rev-vdW-DF2 predicts that AlH(N(CH₃)₂) adsorbed on the Mo(110) surface (remark: a bond is so stretched that an adsorbate may be little more than its pieces) has a shortest interfacial Al–Mo bond, adsorbate Al to surface Mo of 2.58 Å, a shortest interfacial N–Mo bond, adsorbate N to surface Mo of 2.40 Å, a shortest interfacial H–Mo bond, adsorbate H to surface Mo of 1.89 Å, a r(Al–N) within the adsorbate of 1.89 Å and a largest C-N bond length inside the adsorbate of 1.48 Å.